We ran DFT (PBE) on zirconium incorporated on the niobium sublattice in TiNbSi2 (space group No. 71) (1 of 8 replaced) and found that its lattice constant a is 3.601 Å, its cell parameter along the b axis is 4.560 Å, its lattice constant c is 7.531 Å, its mean dopant-site bond length (CN = 12) is 2.878 Å and its relative change in volume per atom is 1.036 %.
We ran WC on zirconium incorporated on the niobium sublattice in TaNbO5 (space group No. 6) (1 of 4 replaced) (remark: doubtful: it includes the strain energy of another functional's geometry) and found that its energy of substitution is 0.1 eV.